* TiFeNiZn [F-43m, #216]: r2SCAN plasma frequency 1.90 eV, rms Fermi velocity 1.79 ×10⁵ m/s, resistivity times mean free path 27.3 ×10⁻¹⁶ Ω m²
* Sr3Pd3Si [C2/m, #12]: r2SCAN plasma frequency 2.25 eV, rms Fermi velocity 3.57 ×10⁵ m/s, resistivity times mean free path 37.6 ×10⁻¹⁶ Ω m², lowest plasma frequency 1.74 eV, highest plasma frequency 2.54 eV, resistivity times mean free path along best axis 29.7 ×10⁻¹⁶ Ω m²
* Zr5PdZn4 [P4/mmm, #123]: r2SCAN plasma frequency 2.49 eV, rms Fermi velocity 3.19 ×10⁵ m/s, resistivity times mean free path 28.0 ×10⁻¹⁶ Ω m², lowest plasma frequency 1.63 eV, highest plasma frequency 2.82 eV, resistivity times mean free path along best axis 22.6 ×10⁻¹⁶ Ω m²
* HfZrTiNi4As4 [Pm]: r2SCAN plasma frequency 1.14 eV, rms Fermi velocity 2.07 ×10⁵ m/s, resistivity times mean free path 84.2 ×10⁻¹⁶ Ω m², lowest plasma frequency 0.93 eV, highest plasma frequency 1.24 eV, resistivity times mean free path along best axis 66.1 ×10⁻¹⁶ Ω m²
* AlZr4Se8 [F-43m, #216]: r2SCAN plasma frequency 1.77 eV, rms Fermi velocity 2.84 ×10⁵ m/s, resistivity times mean free path 46.2 ×10⁻¹⁶ Ω m²
* Y3Mg3CuAg2 [P-62m, #189]: r2SCAN plasma frequency 3.83 eV, rms Fermi velocity 4.04 ×10⁵ m/s, resistivity times mean free path 14.9 ×10⁻¹⁶ Ω m², lowest plasma frequency 3.24 eV, highest plasma frequency 4.81 eV, resistivity times mean free path along best axis 8.82 ×10⁻¹⁶ Ω m²
* TaNbWMo3 [P2_1/m, #11]: r2SCAN plasma frequency 6.49 eV, rms Fermi velocity 7.50 ×10⁵ m/s, resistivity times mean free path 9.38 ×10⁻¹⁶ Ω m², lowest plasma frequency 6.17 eV, highest plasma frequency 6.97 eV, resistivity times mean free path along best axis 8.24 ×10⁻¹⁶ Ω m²
* GdCCl [C2/m, #12]: r2SCAN+rVV10 plasma frequency 2.51 eV, rms Fermi velocity 4.35 ×10⁵ m/s, resistivity times mean free path 36.1 ×10⁻¹⁶ Ω m², lowest plasma frequency 0.34 eV, highest plasma frequency 3.09 eV, resistivity times mean free path along best axis 23.7 ×10⁻¹⁶ Ω m²